Calculated properties

crystal, space group, system, method, result
TiNb15, Pm-3m, +1.6% biaxial strain in the (110) plane, MS1, density of states within about 0.4 eV of the Fermi energy 1.419 states/eV per atom
Hf4TaSe5Te5, P3m1, -, vdW-DF, density of states within about 0.4 eV of the Fermi energy 0.309 states/eV per atom
Ge5Se6, R-3m, -, MS-B86bl, density of states within about 0.4 eV of the Fermi energy 0.445 states/eV per atom
Zr₈Pt₄Zn₃Hg, Immm, -, PBEsol, density of states within about 0.4 eV of the Fermi energy 0.961 states/eV per atom
Ta₃Nb₄C₂N₅, R3m, -, LDA, density of states within about 0.4 eV of the Fermi energy 0.386 states/eV per atom
CrPt2Cd, P4/mmm, -, r²SCAN, density of states within about 0.4 eV of the Fermi energy 0.674 states/eV per atom; shear modulus (VRH average) 66.94 GPa; Young's modulus (Voigt–Reuss–Hill average) 177.5 GPa; largest on-site spin moment 3.007 Bohr magnetons; Poisson's ratio (Voigt–Reuss–Hill average) 0.326; longitudinal sound speed in the polycrystalline material 4.201 km s⁻¹
Mn₄FeRu₃Ni₄Sn₄, P-43m, -, AM05, density of states within about 0.4 eV of the Fermi energy 0.687 states/eV per atom; DOS spin polarization near E_F -4.69 %; largest on-site spin moment 3.427 Bohr magnetons
Nb₃Co₄Ge₄, Immm, using the Hf₃Co₄Ge₄ cell parameters, optB86b-vdW, density of states within about 0.4 eV of the Fermi energy 0.780 states/eV per atom